First-principles data

We ran r2SCAN on PrVO4 (praseodymium vanadium oxide) (P21/c) and found that its cell volume per atom is 13.6 Å³ per atom.

When SrNbO2N (Ima2) is calculated with r²SCAN shifted to the HSE06 gap, the computed offset of the absorption onset above the band gap is 0.43 eV, the direct absorption onset at α = 10 μm⁻¹ is 3.50 eV, the optical absorption coefficient for vertical transitions at a wavelength of 589 nm is 0.00 per μm and the theoretical maximum power conversion efficiency of a 0.5 μm thick solar cell from direct absorption is 3.6 %.

When Hf1 Mg1 O12 S3 (R3c) is calculated with r2SCAN, the effective mass of electrons is 4.80 m_e.

We ran r2SCAN on Ca4PdN2 (calcium palladium nitride) (Cmcm) and found that its elastic modulus c44 is 38.3 GPa, its elastic modulus c55 is 30.7 GPa and its elastic modulus c66 is 35.1 GPa.

When RbScW2O8 (rubidium scandium tungsten oxide) (P-3m1) is calculated with r2SCAN, the mh (∥ ab) is 3.1 m_e and the c-axis hole effective mass is 3.3 m_e.

When AgScSe2 (silver scandium selenide) (P212121) is calculated with r2SCAN, the shear modulus of elasticity is 24.8 GPa, the elastic modulus is 66.0 GPa, the Poisson's ratio σ is 0.33, the density ρ is 5.78 g/cm³, the bulk modulus of elasticity is 63.7 GPa and the universal anisotropy factor AU is 0.12. In experiments on it, the density is 5.33 g/cm³ (orthorhombic, AgErSe2 type, X-ray density).

When CaMg5Sb4 (calcium magnesium antimonide) (P-3m1) is calculated with HSE06, the computed bandgap is 0.82 eV.

We ran r2SCAN on SrLaCo2Si2 (P4mm) and found that its energy width ΔE of the hyperbolic window is 0.00 eV and its average imaginary part of the interband relative permittivity (800–2500 nm) is 29.

We ran r²SCAN shifted to the HSE06 gap on Zn3MnS4 (Pmn21) and found that its static index of refraction (electronic only) is 2.25, its ion-clamped dielectric constant is 5.08, its refractive index at a wavelength of 589 nm is 2.35, its static electronic birefringence is 0.036, its Δn at 589 nm is 0.038 and its constringence is 17.

We ran r²SCAN+rVV10 on CaLa2AlN (calcium lanthanum aluminum nitride) (P4/mmm) and found that its ωp is 1.89 eV, its root-mean-square Fermi velocity is 3.24 ×10⁵ m/s, its electrical resistivity times electron MFP is 47.3 ×10⁻¹⁶ Ω m², its lowest plasma frequency ωp is 1.87 eV, its max. plasma freq. is 1.93 eV and its ρ0λ along the best axis is 45.3 ×10⁻¹⁶ Ω m².

We ran r2SCAN on LaMn4P12 (Im-3) and found that its cell volume per atom is 14.9 Å³ per atom.

We ran r2SCAN on SrHfF6 (strontium hafnium fluoride) (P21/c) and found that its mean atoms-in-molecules (AIM) charge on Sr is 1.77 e, its mean atoms-in-molecules (AIM) charge on Hf is 2.92 e and its mean atoms-in-molecules (AIM) charge on F is -0.78 e.

We ran HSE06 on PbCrO3 (lead chromium oxide) (Pm-3m) and found that its computed bandgap is 0.00 eV.

When C16H22CdN4O8 (P-1) is calculated with r²SCAN+rVV10, the effective mass of electrons is 1.50 m_e.

We ran r2SCAN on La3Co4Ge4 (I-43m) (remark: metallic, and in good metals electrons carry most of the heat) and found that its K/μ is 1.77, its longitudinal wave velocity is 4.71 km/s, its transverse speed of sound is 2.68 km/s, its average speed of sound is 2.98 km/s, its Debye temperature TD is 334 K and its minimum lattice thermal conductivity κ_min is 0.79 W/mK.

When Sr7Ag2Al6F34 (strontium silver aluminum fluoride) (C2/m) is calculated with r2SCAN, the number of electrons in occupied 4d states per Ag atom is 9.9, the centre of gravity of the occupied Ag 4d states with respect to the top of the valence band is -0.99 eV, the number of electrons in occupied 3p states per Al atom is 0.5, the centre of gravity of the occupied Al 3p states with respect to the top of the valence band is -6.01 eV, the number of electrons in occupied 2p states per F atom is 5.7 and the centre of gravity of the occupied F 2p states with respect to the top of the valence band is -4.58 eV.

We ran r2SCAN on Li3 S6 Sb1 Tb2 (C2/m) and found that its electron effective mass along a direction 2° from the reciprocal axis c* is 0.55 m_e, its electron effective mass me* at 2° from a is 0.66 m_e and its electron effective mass along [010] is 0.70 m_e.

When RbMnNpS4 (rubidium manganese neptunium sulfide) (P21/m) is calculated with r²SCAN+rVV10, the transport spin polarisation is 100 %.

We ran r2SCAN on Pd5In (C2/m) and found that its computed bandgap is 0.00 eV.

We ran r2SCAN on CaCuSi (P63/mmc) and found that its ωp is 5.14 eV, its root-mean-square Fermi velocity is 5.76 ×10⁵ m/s, its electrical resistivity times electron MFP is 13.2 ×10⁻¹⁶ Ω m², its lowest plasma frequency ωp is 2.03 eV, its max. plasma freq. is 6.13 eV and its ρ0λ along the best axis is 9.98 ×10⁻¹⁶ Ω m².

We ran r2SCAN on intermetallic La2Pd3AuZn4 (P-4m2) and found that its 450 nm reflectance is 49 %, its 550 nm reflectance is 60 %, its 633 nm reflectance is 58 % and its 650 nm reflectance is 58 %.

When Cs2Mg2W3O12 (P213) is calculated with r2SCAN, the EFG Vzz (W) is 8.36 ×10²¹ V/m² and the η of the EFG at W is 0.76.

We ran r²SCAN+rVV10 on WSe2 (tungsten selenide) (P-6m2) and found that its elastic modulus c11 is 201 GPa, its elastic modulus c12 is 44.1 GPa, its elastic modulus c13 is 13.6 GPa, its elastic modulus c33 is 40.9 GPa and its elastic modulus c44 is 9.1 GPa.

We ran r²SCAN shifted to the HSE06 gap + SOC on RbTl2ZnBr5 (I4/mcm) and found that its direct absorption onset at α = 1 μm⁻¹ is 3.59 eV, its computed offset of the absorption onset above the band gap is 0.10 eV, its direct absorption onset at α = 10 μm⁻¹ is 3.96 eV, its optical absorption coefficient for vertical transitions at a wavelength of 589 nm is 0.00 per μm and its theoretical maximum power conversion efficiency of a 0.5 μm thick solar cell from direct absorption is 1.0 %.

When PuO3 (plutonium oxide) (Pm-3m) is calculated with r²SCAN+U, the magnitude of the Pu spin magnetic moment with spin-orbit coupling is 1.95 μ_B.

We ran r2SCAN on C15 ScIr2 and found that its mean atoms-in-molecules (AIM) charge on Sc is 1.68 e and its mean atoms-in-molecules (AIM) charge on Ir is -0.84 e.

We ran r2SCAN on C1 Ge1 Y3 (Cmcm) and found that its mean atoms-in-molecules (AIM) charge on Y is 1.54 e, its mean atoms-in-molecules (AIM) charge on Ge is -2.15 e and its mean atoms-in-molecules (AIM) charge on C is -2.38 e.

We ran r²SCAN+rVV10 on C9H10BrNO4S (P-1) and found that its hole mass 5° off [01−1] is 1.1 m_e and its hole mass 28° off [1−10] is 6.7 m_e.

When Bi1 C2 In1 Sc4 (P-6m2) is calculated with r2SCAN, the spectral position of the reflectivity minimum is 410 nm and the reflectance at the dip is 37 %.

When AuCrO2 (R-3m) is calculated with r²SCAN+U, the ΔE to next VB (same spin) is 0.07 eV.

When Sr2RhPuO6 (P21/c) is calculated with r2SCAN, the effective mass of electrons is 8.20 m_e.

When Ca2AgAuBi2 (Pm) is calculated with r²SCAN+rVV10, the number of electrons in occupied 6p states per Bi atom is 4.3 and the barycentre of the filled part of the Bi 6p band referenced to the Fermi energy is -2.85 eV.